First-principles data

Task: estimate the DFT (PBEsol) result for Sn_Zn in monoclinic Mg₅Ag₅Zn₂ in C2/m (1 in 6).
Answer: density of electronic states g(E) within roughly 0.4 eV on either side of the Fermi level 0.294 states/eV per atom

Q: What does r2SCAN+D4 give for Hᵢ (q = 0) in cubic Sr₄Ag in Pm-3m (35-atom cell)?
A: The density of electronic states g(E) within roughly 0.4 eV on either side of the Fermi level is 0.953 states/eV per atom.

Q: What does HSE06 hybrid DFT give for orthorhombic BaPtPdAl₂ in Cmme?
A: The density of electronic states g(E) within roughly 0.4 eV on either side of the Fermi level is 0.484 states/eV per atom.

Task: estimate the HSE06 hybrid DFT result for tetragonal Y₂Pt₄Ga₃Si in P-4m2.
Answer: density of electronic states g(E) within roughly 0.4 eV on either side of the Fermi level 0.316 states/eV per atom

Task: estimate the r2SCAN meta-GGA result for tetragonal ZnGa₈Al₂ in P4/mmm.
Answer: density of electronic states g(E) within roughly 0.4 eV on either side of the Fermi level 0.354 states/eV per atom

Q: What does HISS give for W_Zr (4-fold site) in orthorhombic Zr₅Si₂As in Fmmm (1 in 20)?
A: The density of electronic states g(E) within roughly 0.4 eV on either side of the Fermi level is 0.549 states/eV per atom.

Q: What does r2SCAN+D3(BJ)-ATM give for tetragonal Pd₆CuGa in P4/mmm?
A: The density of electronic states g(E) within roughly 0.4 eV on either side of the Fermi level is 0.832 states/eV per atom.

Q: What does DFT (PBEsol) give for Pd_Ge (q = 0) (next to 4 Pd and 5 Pt) in orthorhombic PdPt₃Ge₂ in Pmc2₁ (24-atom cell)?
A: The density of electronic states g(E) within roughly 0.4 eV on either side of the Fermi level is 0.433 states/eV per atom.

Q: What does DFT-LDA give for tetragonal MgY₂Ag₅ in I4/mmm?
A: The density of electronic states g(E) within roughly 0.4 eV on either side of the Fermi level is 0.552 states/eV per atom.

Task: estimate the r2SCAN meta-GGA result for Pb_Mo in monoclinic Zr₆MoAg in C2/m (1 in 4).
Answer: density of electronic states g(E) within roughly 0.4 eV on either side of the Fermi level 1.006 states/eV per atom

Task: estimate the DFT-LDA result for Sc2AgGa in Fm-3m.
Answer: density of electronic states g(E) within roughly 0.4 eV on either side of the Fermi level 0.856 states/eV per atom

Task: estimate the HSE03 result for Va_Ta (q = 0) (site 4 of 5) in monoclinic Zr₃Ta₅C₈ in Cm (48-atom cell).
Answer: density of electronic states g(E) within roughly 0.4 eV on either side of the Fermi level 0.218 states/eV per atom

Q: What does HSE06 hybrid DFT give for Zn_Ga (next to 1 Au and 2 Ga) in monoclinic Sc₃Au₂Ga₄ in C2/m (1 in 16)?
A: The density of electronic states g(E) within roughly 0.4 eV on either side of the Fermi level is 0.345 states/eV per atom.

Q: What does DFT (PBEsol) give for N_O (4-fold site) in rhombohedral Y₆BiO₁₂ in R-3 (8.33% N)?
A: The density of electronic states g(E) within roughly 0.4 eV on either side of the Fermi level is 0.067 states/eV per atom.

Task: estimate the AM05 result for orthorhombic HfZr₇S₄ in Cmc2₁ (far pair).
Answer: density of electronic states g(E) within roughly 0.4 eV on either side of the Fermi level 0.567 states/eV per atom

Q: What does r2SCAN+rVV10 give for cubic TiN in Pm-3m?
A: The density of electronic states g(E) within roughly 0.4 eV on either side of the Fermi level is 0.804 states/eV per atom.

Task: estimate the r2SCAN+SOC result for Sb_Nb in A15 Nb₃Au (2.08% Sb).
Answer: density of electronic states g(E) within roughly 0.4 eV on either side of the Fermi level 1.047 states/eV per atom

Q: What does r2SCAN+SOC give for Al_Nb (7-fold site) in tetragonal Nb₅Te₄ in I4/m (10% Al)?
A: The density of electronic states g(E) within roughly 0.4 eV on either side of the Fermi level is 0.418 states/eV per atom.

Q: What does BLYP give for Ir3Ge in I4/mcm?
A: The density of electronic states g(E) within roughly 0.4 eV on either side of the Fermi level is 0.654 states/eV per atom.

Task: estimate the r2SCAN meta-GGA result for Al_Zn (next to 3 Pt and 5 Zn) in triclinic Ca₃Pt₄Zn₇ in P-1 (1 in 14).
Answer: density of electronic states g(E) within roughly 0.4 eV on either side of the Fermi level 0.369 states/eV per atom

Q: What does optB88-vdW give for trigonal TiPt₃Se₈ in P-3m1 (remark: doubtful: the average over energy may be far from the value at the Fermi level itself, and can even change the other way)?
A: The density of electronic states g(E) within roughly 0.4 eV on either side of the Fermi level is 0.273 states/eV per atom.

Task: estimate the r2SCAN meta-GGA result for Ge_Al in cubic V₃Al in Pm-3n (25% Ge).
Answer: density of electronic states g(E) within roughly 0.4 eV on either side of the Fermi level 1.206 states/eV per atom, spin polarisation of the electronic states near the Fermi level -16.40 %, M_tot per cell 5.985 μ_B and largest atomic spin magnetic moment 0.391 μ_B

Task: estimate the DFT (PBEsol) result for Ru_In in cubic Pd₃In in Pm-3m (1 in 8).
Answer: density of electronic states g(E) within roughly 0.4 eV on either side of the Fermi level 0.776 states/eV per atom, spin polarisation of the electronic states near the Fermi level 1.54 % and largest atomic spin magnetic moment 1.217 μ_B

Task: estimate the rSCAN result for Mo substituting for Hf (site 3 of 4) in Hf7C2N5 in I4/mmm (14.3% Mo).
Answer: density of electronic states g(E) within roughly 0.4 eV on either side of the Fermi level 0.305 states/eV per atom

Q: What does BEEF-vdW give for Co_Ni in orthorhombic Pt₃Ni in Pmmm (1 in 8)?
A: The density of electronic states g(E) within roughly 0.4 eV on either side of the Fermi level is 1.429 states/eV per atom, the spin polarisation of the electronic states near the Fermi level is -25.85 %, the M_tot per cell is 14.15 μ_B and the largest atomic spin magnetic moment is 1.987 μ_B.

Task: estimate the OFR2 result for a neutral Ge-on-Te antisite (site 10 of 10) in Ge4Bi3InTe10 in Pm (36-atom cell) (remark: doubtful: the average over energy may be far from the value at the Fermi level itself, and can even change the other way).
Answer: density of electronic states g(E) within roughly 0.4 eV on either side of the Fermi level 0.281 states/eV per atom

Q: What does r2SCAN+SOC give for Va_C (q = 0) (next to 6 Zr) in trigonal HfZrC₂ in P-3m1 (36-atom cell)?
A: The density of electronic states g(E) within roughly 0.4 eV on either side of the Fermi level is 0.141 states/eV per atom.

Task: estimate the HSE12 result for Sc_Pd (4-fold site) in trigonal Pd₂Si in P31m (1 in 18).
Answer: density of electronic states g(E) within roughly 0.4 eV on either side of the Fermi level 0.156 states/eV per atom

Task: estimate the DFT (PBEsol) result for trigonal K₃ZrNb₂O₉ in P-3m1.
Answer: density of electronic states g(E) within roughly 0.4 eV on either side of the Fermi level 0.392 states/eV per atom

Q: What does MVS give for Al_B (3-fold site) in tetragonal YNiB₄ in I4/mmm (1 in 16)?
A: The density of electronic states g(E) within roughly 0.4 eV on either side of the Fermi level is 0.259 states/eV per atom.

Q: What does vdW-DF-cx give for tetragonal HfWO₄ in P4/nmm?
A: The density of electronic states g(E) within roughly 0.4 eV on either side of the Fermi level is 0.693 states/eV per atom.

Q: What does r2SCAN+SOC give for a neutral Pt interstitial in ScPtGe in Pnma (24-atom cell)?
A: The density of electronic states g(E) within roughly 0.4 eV on either side of the Fermi level is 0.328 states/eV per atom.